## Li6CaPb2O6 (space group R-3)
HSE06 results
calculated least direct gap: 3.41 eV

## W3O6(BO3)2 (space group Cm)
HSE06 results
calculated least direct gap: 3.78 eV
calculated band gap with spin-orbit coupling: 3.73 eV

## NaLiZn2Sb2 (space group P-4m2)
HSE06 results
calculated least direct gap: 1.17 eV
calculated band gap with spin-orbit coupling: 0.81 eV

## Hg3Ga2S2Br4 (space group C2/m)
HSE06 results
calculated least direct gap: 3.23 eV

## CsNdO2 (space group P63/mmc)
HSE06 results
remark: 4f levels left out
calculated least direct gap: 4.27 eV

## Hg2Te3O8 (space group C2/c)
HSE06 results
calculated least direct gap: 3.47 eV
density: 6.33 g/cm³

## BaPbTi2O6 (space group Amm2)
r2SCAN results
calculated least direct gap: 2.27 eV

## CdTi(BO3)2 (space group R-3)
HSE06 results
calculated least direct gap: 4.60 eV

## RbHgS (space group I4/mmm)
r2SCAN results
calculated least direct gap: 2.31 eV

## K3Ag3Sb2 (space group R-3m)
HSE06 results
calculated least direct gap: 1.66 eV

## LiW2N4H3 (space group R3m)
HSE06 results
calculated least direct gap: 1.90 eV

## AgMgF5 (space group C2/c)
HSE06 results
calculated least direct gap: 3.26 eV

## NaZnAl3As4 (space group P63mc)
r2SCAN results
calculated least direct gap: 1.69 eV

## NiAs2 (nickel diarsenide) (space group C2/c)
HSE06 results
calculated least direct gap: 1.28 eV
experiment: NiAs2 (β, rammelsbergite, marcasite type, Pnnm): band gap 0.05 eV (ceramic, approximate thermal gap from 400-500 K data, sintered sample, resistivity versus temperature)

## AcF3 (actinium trifluoride) (space group P63/mmc)
HSE06 results
calculated least direct gap: 9.10 eV

## Cs5ScTe8 (space group I-4)
r2SCAN+rVV10 results
calculated least direct gap: 1.13 eV

## LiY3SiSe6S (space group P21)
HSE06 results
calculated least direct gap: 2.75 eV

## GaTeCl (space group P3m1)
HSE06+D3 results
calculated least direct gap: 2.83 eV
density: 4.32 g/cm³
energy above competing phases: 38 meV/atom
experiment: GaTeCl (phase not stated): density 4.17 g/cm³

## SnGeO3 (space group R-3)
HSE06 results
calculated least direct gap: 3.90 eV

## BaLaF5 (space group Cm)
HSE06 results
calculated least direct gap: 9.06 eV

## Sc2CrO6 (space group C2/c)
HSE06 results
calculated least direct gap: 2.72 eV

## NdVO4 (neodymium orthovanadate) (space group I41/amd)
HSE06 results
remark: 4f levels left out
calculated least direct gap: 4.52 eV
experiment: optical gap 3.72 eV (zircon, single crystal, 298 K, direct, optical absorption)

## Li3SbS4 (lithium tetrathioantimonate) (space group I-42m)
HSE06 results
calculated least direct gap: 3.44 eV
density: 2.58 g/cm³
energy above competing phases: 5 meV/atom

## NaC4N3 (NaTCM) (space group P-1)
r2SCAN results
calculated least direct gap: 4.01 eV